Calculations on a Si dangling bond (backed by two Si and one Ge) near the interface of SiO2 on Si0.5Ge0.5(001) strained to Si (0.8 Å into the Si0.5Ge0.5 from interface 2, total charge 0, reaction: Si• + HCl → Si-Cl + H) with RPBE (remark: one path at one site in one model; not checked against measurements) yield an E(separated products) − E(separated reactants) of 1.80 eV.
With r2SCAN+rVV10, we obtain for a Si dangling bond (backed by three Si, a centre of the Pb family) near the interface of HfO2 on SiO2 on Si(110) (0.6 Å into the Si from interface 4, the lower (110) face of Si against SiO2, total charge 0, reaction: Si• + H2 → Si-H + H) (remark: one path at one site in one model; the same calculation in HSE06 missed its lab check) an E(separated products) − E(separated reactants) of 1.22 eV.
With LC-ωPBE, we obtain for a •N≡Ga3 center near the interface of HfO2 on GaN(0001) (1.1 Å into the GaN from interface 2, the N face, (000-1), of GaN against HfO2, total charge 0, reaction: N• + H2 → N-H + H) (remark: one path at one site in one model; may include a change elsewhere in the stack; not checked against measurements) an E(separated products) − E(separated reactants) of -0.16 eV.
With RPBE, we obtain for a threefold-coordinated Si atom (C_3≡Si•) near the interface of SiO2 on polar 4H-SiC faces (0.8 Å into the 4H-SiC from interface 1, the Si face, (0001), of 4H-SiC against SiO2, total charge 0, reaction: Si• + HF → Si-F + H) (remark: one path at one site in one model; not checked against measurements) an E(separated products) − E(separated reactants) of 0.53 eV.
Calculations on a Ge dangling bond (backed by three Ge) near the interface of GeO2 on Ge(001) (1.5 Å into the Ge from interface 2, total charge 0, reaction: Ge• + HF → Ge-F + H) with RPBE (remark: one path at one site in one model; not checked against measurements) yield an E(separated products) − E(separated reactants) of 1.71 eV.